First-principles data

rev-vdW-DF2 run on imidazole adsorbed on W(110), with half a layer of O in threefold hollows (2×1), coverage 0.88 per nm², reacted: split into C3H3N2 (on W) and H (on W), 1 C-H bond opened (remark: not checked against measurements; other products may be lower) finished: reaction energy for chemisorption from the gas, with reaction at the surface (negative = exothermic) = -2.19 eV
HSE06-D3//r2SCAN+rVV10 run on MoO2Cl2 adsorbed on hydroxylated bixbyite Y2O3(111), with 3.1 bridging OH per nm², coverage 0.52 per nm², reacted: split into MoO2Cl (on O and Y) and Cl (on Y), 1 Mo-Cl bond opened (remark: not checked against measurements; other products may be lower) finished: reaction energy for chemisorption from the gas, with reaction at the surface (negative = exothermic) = -3.51 eV
HSE06-D3//r2SCAN+rVV10 run on AlMe3 adsorbed on fluorinated monoclinic HfO2(-111), with 18.3 F per nm², coverage 0.76 per nm², reacted: split into AlCH3 (on F) and C2H6 (unbound), 2 Al-C bonds opened and 1 C-C bond formed (remark: not checked against measurements; counts from the monomer, though the vapour can be largely dimers; the surface is metastable, as it has a lower form; other products may be lower) finished: reaction energy for chemisorption from the gas, with reaction at the surface (negative = exothermic) = -1.60 eV
rev-vdW-DF2 run on trisilylamine adsorbed on Mo(110), with half a layer of O in threefold hollows (2×1), coverage 0.89 per nm², reacted: split into Si3NH6 (on Mo and O) and 3 × H (on Mo), 3 Si-H bonds opened (remark: not checked against measurements; other products may be lower) finished: reaction energy for chemisorption from the gas, with reaction at the surface (negative = exothermic) = -3.07 eV